DFT results

We ran r2SCAN meta-GGA on Sr2Ta2O7 (space group Fd-3m) and found that its formation enthalpy is -3.27 eV/atom.